{"compound": "bare cobalt(0001)", "system": "reaction CoCp2 → Co(C5H5)* + C5H5* (CoCp2 = bis(cyclopentadienyl)cobalt) at a full inhibitor layer of (dimethylamino)trimethylsilane (bound by SiMe3(NMe2) → SiC5H14N* + ½ H2; 2.0 per nm²), less one molecule per cell,, 1.47 nm² of surface per supercell", "method": "optB88-vdW//r²SCAN+rVV10", "remark": "not checked against measurements; from a constrained structure, not a true saddle; the inhibitors move aside, over an unknown barrier", "transition-state energy (relative to the separated reactants) [eV]": -0.01, "activation barrier (from the adsorbed state) [eV]": 1.35, "shift of the transition-state energy by the inhibitor (inhibited less uninhibited surface, each at its best site) [eV]": 0.82}
{"compound": "non-crystalline In-Zn oxide of metal composition In:Zn = 1:5", "system": "Zn atom (bonded to 4 O; 3.08 Å from the defect) at an O vacancy (charge 0; the missing O was bonded to 1 In and 3 Zn; nearest metals Zn at 1.6 Å, Zn at 1.7 Å, In at 2.2 Å, Zn at 2.6 Å and Zn at 3.1 Å)", "method": "LAK on r²SCAN geometries", "remark": "such values missed their lab check; a learned potential made the glass", "quadrupole coupling C_Q of ⁶⁷Zn [MHz]": 19.5}
{"compound": "cobalt cluster containing 4 atoms, supported on titanium(0001)", "system": "most stable isomer lying flat on the surface", "method": "DFT (PBEsol)", "remark": "the program warned about an electronic state; the slab's magnetism may be an artefact; its magnetic state differs between methods", "shortest Co-Co distance within the cluster [Å]": 2.50, "shortest distance to a surface Ti atom [Å]": 2.18, "net Hirshfeld spin moment on the cluster [μB]": 0.0, "adhesion energy against the free cluster frozen in this shape (positive if bound) [eV]": 17.25}
{"compound": "amorphous InGaZnO4 (cooled at 3 K/ps)", "system": "O atom (bonded to 1 In, 1 Ga and 1 Zn; 2.91 Å from the defect) at an O vacancy (charge +2; the missing O was bonded to 1 In, 1 Ga and 2 Zn; nearest metals Zn at 2.1 Å, Zn at 2.3 Å, In at 2.5 Å, Zn at 3.0 Å and Ga at 3.1 Å)", "method": "r2SCAN meta-GGA", "remark": "not checked against measurements; a learned potential made the glass; includes a lasting rearrangement of the glass; without the cell's charged background, about 0.2 eV higher per unit of positive charge; with the core hole its sign may differ", "initial-state O 1s binding-energy shift (relative to its element's mean in the defect-free film) [eV]": 0.34, "initial-state O 1s binding-energy shift (relative to the same atom without the defect) [eV]": 0.01}
{"compound": "4H-SiC", "system": "Au-for-Si substitution (AuSi), 4H structure, hexagonal Si lattice site, charge-neutral, spin moment 3 μB, orientation-averaged", "method": "r²SCAN + T-matrix and Boltzmann transport", "remark": "this method missed its lab check; leaves out scattering by the defect's spin or reorientation", "lattice thermal conductivity at 300 K (1e17 defects/cm³) [W/(m K)]": 425, "lattice thermal conductivity at 300 K (1e18 defects/cm³) [W/(m K)]": 403, "lattice thermal conductivity at 300 K (1e19 defects/cm³) [W/(m K)]": 309, "lattice thermal conductivity at 300 K (1e20 defects/cm³) [W/(m K)]": 138}
{"compound": "(111)-oriented CoSi2 with a bare surface ending in the atomic planes Si, Co, Si", "system": "N atom (in C2H6N; bonded to 2 C, and to Si of the surface) of reacted Sn(NMe2)4 (split into C6H18N3Sn (on Co and Si) and C2H6N (on Si)), coverage 0.91 × 10¹⁴ cm⁻²", "method": "r²SCAN ΔSCF on r²SCAN+rVV10 geometries", "remark": "not checked against measurements; other products may be lower", "core-level N 1s binding-energy shift (relative to N bonded to 2 C and Sn in gaseous Sn(NMe2)4, after adding the adsorbate-free surface's work function) [eV]": -0.15, "initial-state part of the N 1s shift (relative to N bonded to 2 C and Sn in gaseous Sn(NMe2)4, after adding the adsorbate-free surface's work function) [eV]": 1.96, "final-state (screening) part of the N 1s shift (relative to N bonded to 2 C and Sn in gaseous Sn(NMe2)4, after adding the adsorbate-free surface's work function) [eV]": -2.11}
{"compound": "the gas-phase ion-pair formation e⁻ + SiMe3(OMe) → SiMe2(OMe)⁺ + CH3⁻ + e⁻", "method": "PBE0-D3(BJ)//ωB97X-D3(BJ)", "remark": "not checked against measurements", "thermochemical threshold energy at 0 K [eV]": 9.93}
{"compound": "ordered Hf0.5Zr0.5O2", "space_group": "Pc", "system": "H–O complex (H_i–O_i), polar orthorhombic phase, Hf and Zr in alternate (001) planes, charge -1, on the O site with 2 Hf at 2.04 to 2.14 Å and 1 Zr at 2.17 Å, atom: O with 1 H at 0.98 Å, 1 Hf at 2.13 Å, 2 Zr at 2.24 to 2.34 Å and 5 O at 2.35 to 2.75 Å, part of the defect", "method": "HSE06 ΔSCF on r²SCAN geometries", "remark": "such values missed their lab check", "core-level O 1s binding-energy shift (relative to the mean over O's sites in the perfect crystal) [eV]": 0.94}
{"compound": "fcc Ir(111) with a single O adatom per supercell", "system": "surface cell area 102 Å²", "method": "PBEsol + Boltzmann transport", "remark": "the same calculation in r2SCAN missed its lab check", "diffuseness 1 - p of electron scattering (share of drift momentum lost, 0 if specular)": 0.716, "added resistivity times thickness per surface of a thick film [μΩ cm nm]": 4.21, "diffuse-scattering cross-section per defect [Å²]": 18.5, "rise in resistivity times thickness over the clean surface's, scaled to one defect per nm² [μΩ cm nm]": 1.09}
{"compound": "gas-phase dissociation Mo(allyl)(CO)⁻ → Mo(CO)⁻ + allyl", "method": "ωB97M-V//ωB97X-D3(BJ)", "remark": "not checked against measurements; a ground state's spin is unsure; spin-contaminated", "dissociation energy at 0 K [eV]": 2.87}
{"compound": "uncovered monoclinic HfO2 (001)", "system": "etch step *Hf + *OH + HF(g) → *Hf-F + H2O(g) (HF turning OH into H2O; once the site has reacted with 1 HF), periodic surface cell, 1.06 nm² in area", "method": "r²SCAN+rVV10", "remark": "the surface is metastable, as it has a lower form", "zero-point correction to the activation barrier (from the adsorbed state) [eV]": -0.08, "zero-point correction to the transition-state energy (relative to the separated reactants) [eV]": 0.00, "zero-point correction to the adsorption energy before reaction [eV]": 0.08, "zero-point correction to the reaction energy (from the separated reactants to the separated products) [eV]": 0.00}
{"compound": "the reaction AlH3(N(CH3)3)(g) + MoO2I2(g) → Mo(s) + 1/2 AlI3(g) + 1/2 AlI(g) + HCN(g) + 2 CO(g) + 11/2 H2(g)", "method": "rev-vdW-DF2", "remark": "this method missed its lab check, putting depositions too far uphill", "electronic reaction energy [eV]": 5.57, "reaction free energy with each gas at 1 bar (200 °C) [eV]": -0.28, "reaction free energy with each gas at 1 bar (300 °C) [eV]": -1.28, "reaction free energy with each gas at 1 bar (400 °C) [eV]": -2.29}